## Mg4InGaBi2N8 (Pm)
optB88-vdW results
calculated energy band gap: 0.4 eV

## Hf2Pd3Pt3 (Fmmm)
PET-OMAD-S (machine-learned potential) results
atomic volume: 16 Å^3/atom

## alpha-AuO2F6, under 2 GPa
vdW-DF-C09 results
magnetization M: 0.1 μ_B/atom

## Ba2ZnTe2F2 (P-4m2), applied [001]–[100] shear of +1.12%
HISS results
calculated direct gap Eg,dir: 2.702 eV